{"compound": "CsTbTeCl2", "space_group": "P4/mbm", "method": "r2SCAN+rVV10", "remark": "4f moments left out", "magnetization M [μ_B/atom]": 0.00}
{"compound": "Ba4BiPt2", "space_group": "I-42d", "method": "r2SCAN+rVV10", "theoretical density [g/cm^3]": 7.68, "decomposition energy ΔEd (compound minus competing phases) [meV per atom]": 91, "cohesive energy (E_coh) [eV atom⁻¹]": 4.24, "N(EF) [per eV per atom]": 0.76}
{"compound": "MnFe3Si2", "space_group": "P-3m1", "method": "r²SCAN", "maximum local moment m_max [μB]": 2.75, "magnetization [T]": 0.56, "magnitude of the spin polarization at the Fermi level [%]": 74, "energy of the lowest non-ferromagnetic order relative to the ferromagnetic state [meV per magnetic atom]": 4.2}
{"compound": "F7KMg2Na2", "space_group": "I4/mmm", "method": "r2SCAN+rVV10", "volume per atom [Å³ per atom]": 12.4}
{"compound": "Ca2SSe", "space_group": "P6_3/mmc", "method": "r²SCAN", "calculated bandgap energy [eV]": 2.55}
{"compound": "LiO30Ti12Zn5", "space_group": "Cm", "system": "(130) facet", "method": "r²SCAN", "remark": "may be polar", "surface energy σ [J m-2]": 0.85}
{"compound": "Ba2PdSn", "space_group": "P2_1/m", "method": "r²SCAN", "E_form [eV atom⁻¹]": -0.73}
{"compound": "Ge4Ni17Si3Ti6", "space_group": "I4/mmm", "method": "r²SCAN", "shear modulus G [GPa]": 66, "modulus of elasticity in tension [GPa]": 179}
{"compound": "LiAlGeSe4", "space_group": "I-4", "system": "start: r²SCAN", "method": "GW (G₀W₀@r2SCAN)", "calculated bandgap energy [eV]": 3.38}
{"compound": "CaFe2Si2", "space_group": "I4/mmm", "system": "(105) facet", "method": "r²SCAN", "E_vac − EF [eV]": 3.35}
{"compound": "Ca2O3Pd", "space_group": "Immm", "method": "r²SCAN", "bulk modulus [GPa]": 125}
{"compound": "Cd2GeP4Si", "space_group": "I-4", "method": "r2SCANh", "volume per atom [Å³ per atom]": 21.7}